DFT results

the aqueous cleavage of the Sn-O bond of Sn(OH)3-OSi(OH)3 (a cluster model of a silicate of Sn) by HCl, 3 further explicit waters, etchant at 1 mol/L, its parts already together, a path on which the metal first binds the new group
functional: ωB97M-V/C-PCM//B3LYP-D4
remark: this method missed its lab check; the metal has fewer neighbors than in many solids, so may react far more easily than its film; the metal may hold too few waters; ωB97M-V's barriers on metals are below measured ones; forms with a further bridge, which can be much lower, were left out
Gibbs energy of activation at 25 °C taken as the largest increase from the reactants or any preceding minimum: 58.1 kJ/mol
per-bond log10 TST rate (rate in s⁻¹) for 1 M preassociated etchant at T = 25 °C: 2.6